Simulation summary

| Formula | Space group | System | Method | Remark | Net spin moment of the cell [μB] | Largest spin moment on one atom [μB] |
|---|---|---|---|---|---|---|
| wurtzite AlN | P63mc | neutral Al interstitial, 48-atom cell | SCAN | - | 1 | 0.040 |
| Ga2 Se3 Te1 Tl2 | P3m1, no. 156 | magnesium substituting for thallium (Mg_Tl) (next to 3 Te and 1 Tl), 25% Mg-doped | r2SCAN+D3(BJ) | doubtful | 0.234 | 0.067 |